## hydroxylated α-cristobalite SiO2(101) (single silanols, 4.9 OH/nm²), band of the bend of OH bonded to Sn (mixed with the bend of OH bonded to Si; one mode per cell) at the reacting site after the step Sn-O-H* + HfCl4 → Sn-O-HfCl3* + HCl (earlier: SnCl4 binds at O-H and loses Cl as HCl, then H2O replaces the grafted group's Cl with OH, releasing HCl (three times)), cell area 1.6 nm²
r2SCAN+rVV10 results
remark: not checked against measurements; the product may have lower forms
IR band intensity per simulation cell (electric field along the surface normal): 11 km/mol